Calculated properties

Crystal	Case	Functional	Remark	Activation barrier from the adsorbed reactant [eV]
reaction Ru(hfac)2(CO)* → Ru(hfac)2* + CO* on Ru(0001)	hfac: hexafluoroacetylacetonate	optB88-vdW//rev-vdW-DF2	the same calculation in rev-vdW-DF2 missed its lab check; a much lower path may exist	1.44
dissociation of adsorbed CH2CHCCH2 into adsorbed CH2CHCCH and H on Mo(110)	-	optB88-vdW//rev-vdW-DF2	the same calculation in rev-vdW-DF2 missed its lab check	0.34